Computed values

- RbAu2As (space group I41/amd): DFT-r2SCAN volume 33.6 Å3/atom
- UFe4Al8 (space group I4/mmm): DFT-PBE total magnetic moment per atom 0.25 μB per atom
- CsAg5Te3 (space group P42/mnm): r2SCAN+rVV10 formation energy -0.35 eV/atom
- CsVMoCl6 (space group P3m1): r2SCAN+U+rVV10 highest magnetic moment on any atom 2.41 μ_B, magnetization 0.00 T
- CsH4BO4 (space group C2): r2SCAN+rVV10 density ρ 3.09 g/cm^3, energy relative to competing phases 40 meV atom⁻¹, cohesive energy per atom 4.42 eV/atom
- zinc selenide: DFT-r2SCAN theoretical band gap 1.86 eV [expt.: band gap = 2.69 eV]
- LaLuO2F2 (space group C2/c): DFT-HSE06 volume 15.1 Å3/atom
- BaPoTeO6 (space group P-6c2): DFT-HSE06 theoretical band gap 4.03 eV